{"formula": "an isolated pair of neutral Co and Te atoms", "case": "lowest electronic state found, relative to the separate atoms", "xc": "scalar-relativistic Hartree-Fock", "remark": "not checked against measurements", "two-body interaction energy at 1.3 Å separation [eV]": 46.47, "two-body interaction energy at 1.4 Å separation [eV]": 30.95, "two-body interaction energy at 1.5 Å separation [eV]": 20.36, "two-body interaction energy at 1.6 Å separation [eV]": 13.32, "two-body interaction energy at 1.8 Å separation [eV]": 5.384, "two-body interaction energy at 2 Å separation [eV]": 1.797}